DFT results

When tetragonal LiZn2AlSe4 (I-42m) is calculated with HSE06, the formation energy per atom is -1.1 eV atom⁻¹.